According to r2SCAN+rVV10 with HSE06 band edges, a monoclinic Cu₂SnS₃ (010)/tetragonal CuAlS₂ (110) stack has a VBM of Cu₂SnS₃ relative to CuAlS₂ of 0.959 eV and a CBM of Cu₂SnS₃ relative to CuAlS₂ of -1.57 eV.